{"formula": "NiPd2Zn3", "sg": "P-3m1", "xc": "DFT-r2SCAN", "E_form [eV atom⁻¹]": -0.44}
{"formula": "Ca2YZn3", "sg": "Cmmm, No. 65", "xc": "DFT-r2SCAN", "E_form [eV atom⁻¹]": -0.29}
{"formula": "LaMgSn6", "sg": "P4/mmm, No. 123", "xc": "DFT-r2SCAN", "E_form [eV atom⁻¹]": -0.22}
{"formula": "arsenic pentafluoride", "sg": "P6_3/mmc, No. 194", "xc": "r2SCAN+rVV10", "E_form [eV atom⁻¹]": -2.25}